DFT results

Ba2FeSbO6 (R-3m)
functional: r2SCAN meta-GGA
formation energy: -2.31 eV/atom

FeNiRbCl$_6$ (P312)
functional: r2SCAN meta-GGA
formation energy: -1.36 eV/atom

TiSrN$_2$ (P4/nmm)
functional: r2SCAN meta-GGA
shear modulus: 56 GPa
Young's modulus: 148 GPa

VTlF$_3$ (P6$_3$/mmc)
functional: r2SCAN+rVV10
magnetic moment: 0.00 μB/atom

monoclinic FeFrMo2O8 (C2/m)
functional: r2SCAN+U
volume: 19.5 Å³/atom

CrMnNiO$_4$ (C2/c)
functional: r2SCAN+U
formation energy: -1.88 eV/atom

H$_3$IO$_2$ (P1)
functional: r2SCAN+D4
density: 2.98 g/cm³
energy above competing phases: 60 meV/atom

AlCd$_2$PN$_4$ (I$\bar{4}$)
functional: DD-RSH-CAM with spin-orbit coupling
calculated excess of the least direct gap over the band gap by DD-RSH-CAM: 0.88 eV

beta-MoB2 (R-3m)
functional: DFT (PBE)
density: 7.09 g/cm³
energy above competing phases: -57 meV/atom
cohesive energy: 6.72 eV/atom
states at Fermi level: 0.33 per eV per atom
experiment: density = 7.12 g/cm³ (rhomb); MoB2 (phase not stated): cohesive energy = 446.1 kcal/mol, or 6.448 eV per atom (derived from formation enthalpy at 298 K)

LiMn2Sb2 (P-4m2)
functional: r2SCAN meta-GGA
largest atomic moment: 4.35 μB
magnetisation: 0.81 T
size of the spin polarisation at Fermi level: 100 %
lead of parallel spins over the best other order: 67 meV per magnetic atom

AgKTe (P4/nmm)
functional: r2SCAN meta-GGA
formation energy: -0.75 eV/atom

Fe$_2$K$_3$Rb$_3$F$_{12}$ (Ia$\bar{3}$d)
functional: r2SCAN+U
formation energy: -2.87 eV/atom

Li4IrO5 (C2/c)
functional: r2SCAN meta-GGA
largest atomic moment: 1.01 μB
magnetisation: 0.00 T
lead of parallel spins over the best other order: -107 meV per magnetic atom

La2MgZrO6 (R-3)
functional: HSE06 hybrid DFT
calculated band gap: 6.05 eV

FeS (R3m)
functional: r2SCAN meta-GGA
formation energy: -0.45 eV/atom
experiment: FeS (phase not stated): formation enthalpy = -95.1 kJ/mol (298 K)

AgTcO4 (I-42m)
functional: r2SCAN meta-GGA
density: 4.94 g/cm³
energy above competing phases: 44 meV/atom
cohesive energy: 4.60 eV/atom